{"compound": "amorphous InGaZnO4", "system": "hydroxyl's O at interstitial H (charge +1)", "method": "r2SCAN with a full core hole", "remark": "such values missed their lab check; a learned potential made the glass; some sites aren't minima in HSE06; some sites include a lasting rearrangement of the glass", "shift of the centroid of the O K-edge absorption (relative to the same atom without the defect, mean over 66 sites) [eV]": 0.87, "shift of the centroid of the O K-edge absorption (relative to the same atom without the defect, lowest of 66 sites) [eV]": 0.40, "shift of the centroid of the O K-edge absorption (relative to the same atom without the defect, highest of 66 sites) [eV]": 1.43, "scatter (1σ) of the shift of the centroid of the O K-edge absorption (over 66 sites) [eV]": 0.19}
{"compound": "amorphous phase of In-Ga-Zn-O with 2:2:1 cation stoichiometry", "system": "hydroxyl's O at interstitial H (charge +1)", "method": "r2SCAN with a full core hole", "remark": "such values missed their lab check; a learned potential made the glass; some sites include a lasting rearrangement of the glass", "shift of the centroid of the O K-edge absorption (relative to the same atom without the defect, mean over the 3 sites where it's bonded to 2 In and 1 Ga) [eV]": 0.82, "shift of the centroid of the O K-edge absorption (relative to the same atom without the defect, mean over the 4 sites where it's bonded to 2 In and 1 Zn) [eV]": 0.96, "shift of the centroid of the O K-edge absorption (relative to the same atom without the defect, mean over the 4 sites where it's bonded to 3 In) [eV]": 1.06, "shift of the centroid of the O K-edge absorption (relative to the same atom without the defect, mean over the 5 sites where it's bonded to 1 In and 1 Ga) [eV]": 1.06, "shift of the centroid of the O K-edge absorption (relative to the same atom without the defect, mean over the 4 sites where it's bonded to 1 In, 1 Ga and 1 Zn) [eV]": 0.81, "shift of the centroid of the O K-edge absorption (relative to the same atom without the defect, mean over the 3 sites where it's bonded to 1 In and 1 Zn) [eV]": 0.82}
{"compound": "amorphous In2O3", "system": "O atom (of those within 4 Å) whose 1s level changes most at an O vacancy (charge +2)", "method": "r2SCAN with half a core hole", "remark": "such values missed their lab check; a learned potential made the glass; some sites aren't minima in HSE06; some sites include a lasting rearrangement of the glass", "shift of the centroid of the O K-edge absorption (relative to the same atom without the defect, mean over 29 sites) [eV]": -0.12, "shift of the centroid of the O K-edge absorption (relative to the same atom without the defect, lowest of 29 sites) [eV]": -0.71, "shift of the centroid of the O K-edge absorption (relative to the same atom without the defect, highest of 29 sites) [eV]": 0.31, "scatter (1σ) of the shift of the centroid of the O K-edge absorption (over 29 sites) [eV]": 0.26, "shift of the centroid of the O K-edge absorption (relative to the same atom without the defect, mean over the 17 sites where it's bonded to 3 In) [eV]": -0.09, "shift of the centroid of the O K-edge absorption (relative to the same atom without the defect, mean over the 11 sites where it's bonded to 4 In) [eV]": -0.16}